Calculated properties

PBE+U run on Na2Co3TaO8 (P1) finished: cell length a = 5.920 Å, b = 6.376 Å, length of lattice vector c = 10.08 Å